Hf4SnS9Se (P3m1), at 6 GPa; TASK; computed energy gap 1.02 eV
TiIrSi (Pnma); r²SCAN; a-axis length 6.263 angstrom; lattice constant b 3.855 angstrom; lattice constant c 7.208 angstrom; crystallographic density Dx 10.23 g cm⁻³; average nearest-neighbor distance 2.483 angstrom; shortest Si nearest-neighbour distance 2.380 angstrom
ordered MnIn0.5Al0.5 (P4/mmm); PBEsol+DMFT; computed energy gap 0.00 eV
CS2 (Cmce), under biaxial strain of +3% in the (010) plane; r2SCAN+D3(BJ); strain-induced change in total energy 1.153 meV atom⁻¹; average in-plane stress (σxx + σyy)/2 (tensile > 0) 0.215 GPa
Pd3Co2In2 (C2/m); GGA-PBEsol (remark: doubtful: the average over energy may be far from the value at the Fermi level itself, and can even change the other way); DOS within ~0.2 eV of EF 0.875 states/eV per atom
ordered MnIn0.5Ga0.5 (P4/mmm); GGA-PBEsol; V/N 14.6 Å^3/atom
Er3PbB (Pm-3m); GGA-PBEsol; computed energy gap 0.00 eV
Ge2H6O2Se (Cmcm); rVV10; V/N 13.5 Å^3/atom
La4IrO7 (C2/m), at 8 GPa; MACE-MPA-0 (machine-learned potential); V/N 14.7 Å^3/atom
MnS2 (Fmm2); EV93; DOS within ~0.2 eV of EF 0.560 states/eV per atom; average vF 2.630 10⁵ m/s; spin polarization near the Fermi level 81.52 %; largest local magnetic moment (spin contribution) 1.273 μ_B; vs expt.: MnS2 (pyrite, Pa-3): ordered moment = 5 μB (for Mn)
Sn4S5Se2Te (P3m1), -2.25% [11-20] uniaxial strain; r2SCAN+D3(BJ); a-axis length 3.749 angstrom; lattice constant c 24.65 angstrom; crystallographic density Dx 5.173 g cm⁻³; average nearest-neighbor distance 2.618 angstrom; shortest Sn nearest-neighbour distance 2.574 angstrom; distance from tin to the furthest atom in its first coordination sphere 2.890 angstrom
CuNCO (P21/m), under biaxial strain of +0.75% in the (001) plane; GLLB-SC; computed energy gap 5.30 eV